Computed values

monoclinic Ca$_2$P$_2$Se$_6$ (P2$_1$/c), gap: HSE06, wavelength: 589, thickness: 500 by r2SCAN with spin-orbit coupling, by independent particles and with the shift to HSE06's gap, at long wavelengths → index of refraction n(λ → ∞) at the independent-particle level with spin-orbit effects 2.50, independent-particle birefringence in the long-wavelength limit including SOC 0.081
TlLu(SO4)2 (R-3), gap: HSE06, wavelength: 589, thickness: 500 by PBE with spin-orbit coupling, by independent particles and with the shift to HSE06's gap, at long wavelengths → index of refraction n(λ → ∞) at the independent-particle level with spin-orbit effects 1.76, independent-particle birefringence in the long-wavelength limit including SOC 0.001
monoclinic NiGe$_2$Se$_4$ (P2/m), gap: HSE06, wavelength: 1550, thickness: 500 by PBE with spin-orbit coupling, by independent particles and with the shift to HSE06's gap, at long wavelengths → index of refraction n(λ → ∞) at the independent-particle level with spin-orbit effects 3.02, independent-particle birefringence in the long-wavelength limit including SOC 0.371
tetragonal YSr$_3$SbTe$_3$ (P4/mmm), gap: HSE06, wavelength: 589, thickness: 500 by r2SCAN with spin-orbit coupling, by independent particles and with the shift to HSE06's gap, at long wavelengths → index of refraction n(λ → ∞) at the independent-particle level with spin-orbit effects 2.95, independent-particle birefringence in the long-wavelength limit including SOC 0.429
orthorhombic Ca$_2$Sr$_2$SbBr$_5$ (Immm), gap: HSE06, wavelength: 589, thickness: 500 by r2SCAN with spin-orbit coupling, by independent particles and with the shift to HSE06's gap, at long wavelengths → index of refraction n(λ → ∞) at the independent-particle level with spin-orbit effects 2.06, independent-particle birefringence in the long-wavelength limit including SOC 0.062
tetragonal strontium mercury titanium oxide (SrHgTi$_2$O$_6$) (P4$_2$/nmc), gap: HSE06, wavelength: 589, thickness: 500 by r2SCAN with spin-orbit coupling, by independent particles and with the shift to HSE06's gap, at long wavelengths → index of refraction n(λ → ∞) at the independent-particle level with spin-orbit effects 2.42, independent-particle birefringence in the long-wavelength limit including SOC 0.053
AgAu3Se2 (R-3m), gap: HSE06, wavelength: 589, thickness: 500 by r2SCAN with spin-orbit coupling, by independent particles and with the shift to HSE06's gap, at long wavelengths → index of refraction n(λ → ∞) at the independent-particle level with spin-orbit effects 3.25, independent-particle birefringence in the long-wavelength limit including SOC 0.271
Pb3MgNb2O9 (Cmmm), gap: HSE06, wavelength: 589, thickness: 500 by PBE with spin-orbit coupling, by independent particles and with the shift to HSE06's gap, at long wavelengths → index of refraction n(λ → ∞) at the independent-particle level with spin-orbit effects 2.62, independent-particle birefringence in the long-wavelength limit including SOC 0.064
hexagonal AgSr$_2$PI$_2$ (P6$_3$/mmc), gap: HSE06, wavelength: 589, thickness: 500 by r2SCAN with spin-orbit coupling, by independent particles and with the shift to HSE06's gap, at long wavelengths → index of refraction n(λ → ∞) at the independent-particle level with spin-orbit effects 2.41, independent-particle birefringence in the long-wavelength limit including SOC 0.267
cubic thorium iridium antimonide (ThIrSb) (F$\bar{4}$3m), gap: HSE06, wavelength: 589, thickness: 500 by PBE with spin-orbit coupling, by independent particles and with the shift to HSE06's gap, at long wavelengths → index of refraction n(λ → ∞) at the independent-particle level with spin-orbit effects 4.33, independent-particle birefringence in the long-wavelength limit including SOC 0.000
orthorhombic barium yttrium silver telluride (BaYAgTe$_3$) (Cmcm), gap: HSE06, wavelength: 589, thickness: 500 by r2SCAN with spin-orbit coupling, by independent particles and with the shift to HSE06's gap, at long wavelengths → index of refraction n(λ → ∞) at the independent-particle level with spin-orbit effects 2.81, independent-particle birefringence in the long-wavelength limit including SOC 0.069